DD-RSH-CAM gives the point defect Fe_i in Mg1 Se8 Zn7 (F-43m, #216) (alloy with ordered site occupancies) a nearest-neighbor Fe-Se distance (charge state +2) of 2.47 Å and a nearest-neighbor Fe-Se distance (charge state +1) of 2.40 Å.